First-principles data

W2SiGe [No. 65] was studied in HSE12, where its calculated energy band gap equals 0.00 eV.
Ti5Ta [P-62m] was studied in HSEsol+SOC, where its calculated energy band gap equals 0.00 eV.
In2AuAgTe4 [No. 42] was studied in r2SCAN meta-GGA, where its calculated energy band gap equals 1.25 eV.
Within HSE06 hybrid DFT, TlMgRbF4 [No. 107] is found to have a calculated energy band gap of 5.35 eV.
Within r2SCAN+rVV10, Sr2Ge3Al5 [No. 115] is found to have a calculated energy band gap of 0.00 eV.
CdMgRb2F6 [No. 225] (+2.25% biaxial strain in the (001) plane) was studied in HSE06 hybrid DFT, where its calculated energy band gap equals 7.20 eV.
Ni3Al2As [No. 166] was studied in HSE06 hybrid DFT, where its calculated energy band gap equals 0.00 eV.
Within HSE06 hybrid DFT, InAuMg [No. 216] is found to have a calculated energy band gap of 0.00 eV.
PtNi3O6 [R3] (+2% biaxial strain in the (0001) plane) was studied in HSE06 hybrid DFT, where its calculated energy band gap equals 1.78 eV.
Cs4AuCuAs2 [C2/m] was studied in DFT (PBEsol), where its calculated energy band gap equals 0.79 eV.
Within GW (G0W0@HSE06), ZnRb2H4 [No. 139] is found to have a calculated energy band gap of 3.47 eV.
orthorhombic BaSi2 [No. 62] (-0.8% biaxial strain in the (010) plane) was studied in PBEsol0, where its calculated energy band gap equals 1.93 eV. When unstrained BaSi2 (orthorhombic BaSi2 type, Pnma) is measured, the band gap is 1.3 eV (300 K, indirect).
Within HSE06 hybrid DFT, W2VHf [No. 216] is found to have a calculated energy band gap of 0.00 eV.
Hf2PbBaO6 [No. 8] was studied in HSE06 hybrid DFT, where its calculated energy band gap equals 4.13 eV.
LaO2 [Amm2] was studied in optB88-vdW, where its calculated energy band gap equals 2.00 eV.
Cu2BaO2 [No. 141] was studied in DFT (PBEsol), where its calculated energy band gap equals 1.23 eV.
BiCd4 [No. 164] was studied in BEEF-vdW, where its calculated energy band gap equals 0.00 eV.
Bi2Au2K2RbCs [No. 6] was studied in HSE06 hybrid DFT, where its calculated energy band gap equals 1.18 eV.
Within DD-RSH-CAM+SOC, Ca4N2ClI [No. 166] (+1.2% biaxial strain in the (11-20) plane) is found to have a calculated energy band gap of 3.64 eV.
Cu4PtAl [No. 216] was studied in HSEsol+SOC, where its calculated energy band gap equals 0.00 eV.
Within evGW0@PBEsol, GeClI [No. 62] (on the lattice of SnClI) is found to have a calculated energy band gap of 3.43 eV.
Within HSE06 hybrid DFT, Bi2BeK4 [No. 166] is found to have a calculated energy band gap of 1.04 eV.
Within r2SCAN+D3(BJ), hexagonal Sb2Te [No. 164] (+3% biaxial strain in the (0001) plane, other dimensions held) is found to have a calculated energy band gap of 0.00 eV.
Within SCAN, GeSi3 [No. 164] is found to have a calculated energy band gap of 0.62 eV.
Within HSE06 hybrid DFT, CaIrB [P-6m2] is found to have a calculated energy band gap of 0.00 eV.
Al4W [No. 87] was studied in HSE06 hybrid DFT, where its calculated energy band gap equals 0.00 eV.
Within HSE03, B2 AlCo [No. 221] (+3% biaxial strain in the (111) plane, other dimensions held) is found to have a calculated energy band gap of 0.00 eV. In experiments on unstrained AlCo (Pm-3m), the band gap is 0 eV (metallic, no gap).
SnSiO4 [Cmmm] (-3% biaxial strain in the (001) plane) was studied in QSGW, where its calculated energy band gap equals 6.21 eV.
Rh2HfSc2 [No. 164] was studied in HSE06 hybrid DFT, where its calculated energy band gap equals 0.00 eV.
Within HSE12, Sn5STe4 [No. 12] is found to have a calculated energy band gap of 0.22 eV.
Within HSE12s+SOC, SnPdMg4 [No. 97] (on the lattice of Mg4PdAl) is found to have a calculated energy band gap of 0.00 eV.
Within B3LYP, GaCd2CuTe4 [No. 121] is found to have a calculated energy band gap of 1.33 eV.